{"compound": "Mn5O9F", "space_group": "P1, No. 1", "system": "300 K", "method": "r²SCAN+U+rVV10", "frequency at 50% cumulative lattice thermal conductivity for 100 nm grains [cm-1]": 133, "frequency at 90% cumulative lattice thermal conductivity for 100 nm grains [cm-1]": 266}
{"compound": "ZnS", "space_group": "P3m1", "system": "at 300 K", "method": "r2SCAN meta-GGA", "frequency at 50% cumulative lattice thermal conductivity for 100 nm grains [cm-1]": 74, "frequency at 90% cumulative lattice thermal conductivity for 100 nm grains [cm-1]": 140}
{"compound": "InScTe3", "space_group": "Cmc21, No. 36", "system": "600 K", "method": "r²SCAN+rVV10", "frequency at 50% cumulative lattice thermal conductivity for 100 nm grains [cm-1]": 35, "frequency at 90% cumulative lattice thermal conductivity for 100 nm grains [cm-1]": 73}
{"compound": "CdSbP", "space_group": "C2, No. 5", "system": "600 K", "method": "r²SCAN+rVV10", "frequency at 50% cumulative lattice thermal conductivity for 100 nm grains [cm-1]": 36, "frequency at 90% cumulative lattice thermal conductivity for 100 nm grains [cm-1]": 82}
{"compound": "PdCaP2O7", "space_group": "Imma, No. 74", "system": "300 K", "method": "r2SCAN meta-GGA", "frequency at 50% cumulative lattice thermal conductivity for 100 nm grains [cm-1]": 78, "frequency at 90% cumulative lattice thermal conductivity for 100 nm grains [cm-1]": 239}
{"compound": "apatite-type Os3Ba5O15Cl", "system": "300 K", "method": "r2SCAN meta-GGA", "frequency at 50% cumulative lattice thermal conductivity for 100 nm grains [cm-1]": 32, "frequency at 90% cumulative lattice thermal conductivity for 100 nm grains [cm-1]": 164}
{"compound": "AlGaSrSe4", "space_group": "P4/nbm, No. 125", "system": "300 K", "method": "r²SCAN+rVV10", "frequency at 50% cumulative lattice thermal conductivity for 100 nm grains [cm-1]": 56, "frequency at 90% cumulative lattice thermal conductivity for 100 nm grains [cm-1]": 147}
{"compound": "AgSrAs", "space_group": "P-62m, No. 189", "system": "300 K", "method": "r2SCAN meta-GGA", "frequency at 50% cumulative lattice thermal conductivity for 100 nm grains [cm-1]": 46, "frequency at 90% cumulative lattice thermal conductivity for 100 nm grains [cm-1]": 141}